Calculated properties

We ran r2SCAN on r2SCAN+rVV10 geometries on a t-HfO2 (101) slab in vacuum (P42/nmc, 8 cation layers) (lattice allowed to relax in the film plane, areas evaluated as cut, nothing adsorbed, axes of the 3.6 × 3.6 × 5.2 Å cell) (remark: not checked against measurements; the film left that phase as it relaxed, and what it became depends on the search) and found that its excess energy per surface area (mean of both faces, relative to the crystal) is 0.745 J/m², its energy relative to the bulk monoclinic (P21/c) phase is 277.5 meV per cation and its magnitude of the difference between its faces' vacuum levels is 0.00 eV.
We ran r2SCAN+rVV10 on a free-standing (001) slab of polar orthorhombic (Pca21) ZrO2 with 6 cation layers (bulk P ∥ c, 2 HCl/face taken up in a 27 Å² cell, P+ and P− faces as cut) (remark: not checked against measurements; the film left that phase as it relaxed, and what it became depends on the search) and found that its excess energy per surface area (mean of both faces, relative to the crystal and free HCl at 0 K) is -0.228 J/m² and its energy relative to the bulk monoclinic (P21/c) phase and free HCl at 0 K is -28.7 meV per cation.